Simulation summary

Task: estimate the DD-r2SCANH+SOC result for As1 Ca1 Cl1 Mg1 in R-3m, #166.
Answer: calculated smallest valence-to-conduction band gap at the same k-point 4.060 eV

Task: estimate the PET-OMat-S (machine-learned potential) result for S1 Se1 Sn2 Te2 in Pm, #6.
Answer: Hill-averaged shear modulus GH 7.44 GPa, VRH-averaged elastic modulus E 19.66 GPa, VRH Poisson's ratio 0.321, polycrystalline longitudinal sound velocity 2.310 km s⁻¹, polycrystalline shear wave velocity 1.187 km s⁻¹ and Debye temperature from elastic constants 125.2 K